compound, space group, case, functional, electronic density of states near the Fermi level (within about 0.2 eV) [states/eV per atom]
Hf5C4N, "Immm, #71", "(0 1 0) surface, 9.2 Å film", optB88-vdW, 0.202
AuCu2Sn4, R-3m, "(10-11) surface, 11.2 Å film", optB88-vdW, 0.448